Simulation summary

compound, symmetry, case, functional, volume [Å3/atom]
Ag3FO4S, No. 215, -1% axial strain in the [110] direction, SevenNet-l3i5 (machine-learned potential), 14.6
AuHf2Mo, No. 123, -, mBEEF, 18.1
Zr2ZnIn, Cmmm, -, MS0, 20.1
Cd4Mg3Se2Te5, No. 160, -, PET-MAD-S 1.6+D3(BJ) (machine-learned potential), 31.9